Calculated properties

r2SCAN meta-GGA gives PPd5Sb [P4/mmm] a real dielectric function ε1(633 nm) of 1.5 and an absorptive part ε2 of the complex permittivity for 633 nm light of 20.
r2SCAN meta-GGA predicts that BaGeNiSn2 [I4mm] has a real dielectric function ε1(633 nm) of -2.4 and an absorptive part ε2 of the complex permittivity for 633 nm light of 25.
r2SCAN meta-GGA gives AgBaSn2Zn [I-4m2] a real dielectric function ε1(633 nm) of 6.1 and an absorptive part ε2 of the complex permittivity for 633 nm light of 17.
r2SCAN meta-GGA gives HfRh5Ti4 [P4/mmm] a real dielectric function ε1(633 nm) of 1.6 and an absorptive part ε2 of the complex permittivity for 633 nm light of 16.
r2SCAN meta-GGA predicts that GeNb3Si2Ti3 [P-62m] has a real dielectric function ε1(633 nm) of -3.7 and an absorptive part ε2 of the complex permittivity for 633 nm light of 30.
r2SCAN meta-GGA predicts that BPPd6 [P-31c] has a real dielectric function ε1(633 nm) of -3.1 and an absorptive part ε2 of the complex permittivity for 633 nm light of 16.
r2SCAN meta-GGA gives Au2SnZr [I4/mmm] a real dielectric function ε1(633 nm) of 0.67 and an absorptive part ε2 of the complex permittivity for 633 nm light of 28.
r2SCAN meta-GGA gives GeLaNRu [P4/nmm] a real dielectric function ε1(633 nm) of 10 and an absorptive part ε2 of the complex permittivity for 633 nm light of 10.
r²SCAN+rVV10 predicts that InTe [Fm-3m] has a real dielectric function ε1(633 nm) of 9.8 and an absorptive part ε2 of the complex permittivity for 633 nm light of 3.6.
r2SCAN meta-GGA gives Mo8NbW3 [Cmmm] a real dielectric function ε1(633 nm) of -0.28 and an absorptive part ε2 of the complex permittivity for 633 nm light of 31.
r2SCAN meta-GGA predicts that Li3Mg4Cu [P4/mmm] has a real dielectric function ε1(633 nm) of -20 and an absorptive part ε2 of the complex permittivity for 633 nm light of 18.
r2SCAN meta-GGA gives CuErP2 [Pnma] a real dielectric function ε1(633 nm) of 12 and an absorptive part ε2 of the complex permittivity for 633 nm light of 13.
r2SCAN meta-GGA predicts that Al5Cu5Y2 [Pmmm] has a real dielectric function ε1(633 nm) of 3.0 and an absorptive part ε2 of the complex permittivity for 633 nm light of 21.
r2SCAN meta-GGA predicts that Ta5W4Ir [P4/mmm] has a real dielectric function ε1(633 nm) of -5.1 and an absorptive part ε2 of the complex permittivity for 633 nm light of 21.
r2SCAN meta-GGA predicts that Au6LaZn6 [Immm] has a real dielectric function ε1(633 nm) of -14 and an absorptive part ε2 of the complex permittivity for 633 nm light of 22.
r2SCAN meta-GGA gives L12 Ga3Ho a real dielectric function ε1(633 nm) of -13 and an absorptive part ε2 of the complex permittivity for 633 nm light of 35.